Computed values

## clean Rh(111), band of the antisymmetric C-H stretch of CH2 bonded to C and Zn (mixed with the antisymmetric C-H stretch of CH3 bonded to C; one mode per cell) at the reacting site after the step ZnEt2 → ZnEt* + Et*, computational cell 1.0 nm² in area
PBEsol results
remark: such values missed their lab check in r2SCAN+rVV10; the product may have lower forms
wave number (harmonic): 3025 cm^-1